First-principles data

In-Ga-Zn oxide (amorphous, 4:2:3 metal atomic ratio), O atom (bonded to 3 In; to 4 In without the defect; 2.94 Å from the defect) at interstitial H (charge -1; as a hydroxyl; nearest metals In at 2.6 Å, In at 2.8 Å, Zn at 2.8 Å, In at 2.9 Å and Zn at 3.0 Å); HSE06 on r2SCAN geometries (remark: such values missed their lab check; a learned potential made the glass; it may ionize in a larger cell; metals trap two of the electrons, and in HSE06 such forms are almost never as stable as charge +1; the sign means little, as η is near 1); quadrupole coupling C_Q of ¹⁷O 5.00 MHz
a-InGaO (In:Ga = 1:2), O atom (bonded to 1 In and 3 Ga; 3.11 Å from the defect) at an O vacancy holding one H (charge +1; as H on metal; the missing O was bonded to 1 In and 2 Ga; nearest metals Ga at 1.9 Å, Ga at 2.0 Å, In at 2.3 Å, In at 3.3 Å and Ga at 3.5 Å); HSE06 on r2SCAN geometries (remark: such values missed their lab check; a learned potential made the glass); quadrupole coupling C_Q of ¹⁷O 1.95 MHz
amorphous In-Zn oxide (In:Zn = 1:5), O atom (bonded to 1 In and 4 Zn; 2.87 Å from the defect) at interstitial H (charge +1; as a hydroxyl; nearest metals Zn at 2.4 Å, Zn at 2.4 Å, Zn at 2.4 Å, Zn at 2.5 Å and Zn at 2.5 Å); HSE06 on r2SCAN geometries (remark: such values missed their lab check; a learned potential made the glass); quadrupole coupling C_Q of ¹⁷O -2.23 MHz
Ga2O3 in the amorphous phase, O atom (bonded to 3 Ga; 2.68 Å from the defect) at interstitial H (charge -1; as H on metal; nearest metals Ga at 1.5 Å, Ga at 2.9 Å, Ga at 2.9 Å, Ga at 3.0 Å and Ga at 3.0 Å); LAK on r2SCAN geometries (remark: such values missed their lab check; a learned potential made the glass; usually not the lowest form at this charge; includes a lasting rearrangement of the glass); quadrupole coupling C_Q of ¹⁷O 5.38 MHz
a-InZnO (In:Zn = 1:2), O atom (bonded to 2 In and 2 Zn; 3.50 Å from the defect) at an O vacancy holding two H (charge +2; as one H on metal and a hydroxyl; the missing O was bonded to 2 In and 2 Zn; nearest metals Zn at 2.0 Å, In at 2.1 Å, In at 2.6 Å, Zn at 3.0 Å and Zn at 3.0 Å); HSE06 on r2SCAN geometries (remark: such values missed their lab check; a learned potential made the glass); quadrupole coupling C_Q of ¹⁷O 6.53 MHz
a-InZnO (In:Zn = 1:1), O atom (bonded to 3 In; 2.67 Å from the defect) at interstitial H (charge +1; as a hydroxyl; nearest metals Zn at 2.4 Å, Zn at 2.6 Å, In at 2.6 Å, In at 2.8 Å and In at 3.0 Å); HSE06 on r2SCAN geometries (remark: such values missed their lab check; a learned potential made the glass); quadrupole coupling C_Q of ¹⁷O 5.41 MHz
amorphous InGaZnO4 with a low mass density of 4.75 g cm⁻³, O atom (bonded to 2 In and 1 Ga; 3.82 Å from the defect) at interstitial H (charge +1; as a hydroxyl; nearest metals In at 2.5 Å, In at 2.5 Å, Zn at 2.6 Å, In at 2.7 Å and In at 2.7 Å); LAK on r2SCAN geometries (remark: such values missed their lab check; a learned potential made the glass); quadrupole coupling C_Q of ¹⁷O 4.24 MHz
In-Ga-Zn oxide (amorphous, 1:4:1 metal atomic ratio), O atom (bonded to 3 Ga; 2.88 Å from the defect) at an O vacancy holding two H (charge +2; as one H on metal and a hydroxyl; the missing O was bonded to 1 In and 2 Ga; nearest metals Ga at 1.6 Å, Ga at 2.0 Å, In at 2.6 Å, Ga at 3.2 Å and Ga at 3.3 Å); r²SCAN (remark: such values missed their lab check; a learned potential made the glass); quadrupole coupling C_Q of ¹⁷O 4.68 MHz; field-gradient asymmetry η 0.37